DFT results

We ran r²SCAN on h-ScRuSi and found that its plasma frequency along the a axis is 0.97 eV and its plasma frequency ω_p along c is 4.0 eV.

When InGaAs₂ (space group I4̄2d, tetragonal) is calculated with r2SCAN+rVV10 and r2SCAN, the C11 is 101 GPa, the C12 is 50.6 GPa, the C13 is 50.7 GPa, the C33 is 98.1 GPa, the C44 is 48.2 GPa and the C66 is 48.1 GPa.

When MnGa₂Se₂S₂ (space group P1, triclinic) is calculated with r²SCAN, the highest lattice vibrational frequency is 367 cm-1, the maximum longitudinal phonon frequency at the Gamma point is 367 cm-1, the first moment of the normalized phonon density of states is 189 cm-1, the θ_D (from mean phonon frequency) is 363 K, the largest gap in the phonon spectrum is 32 cm-1 and the vibrational energy at 0 K is 35.2 meV per atom.

When Sr₂MnTaO₆ (space group P2₁/c, monoclinic) (300 K) is calculated with r2SCAN+U, the κ_L along a in a single 100 nm grain is 2.9 W/m·K, the grain-interior phonon thermal conductivity parallel to b at 100 nm grain size is 3.0 W/m·K and the single-grain lattice thermal conductivity κ_l (c axis, 100 nm grain) is 2.7 W/m·K.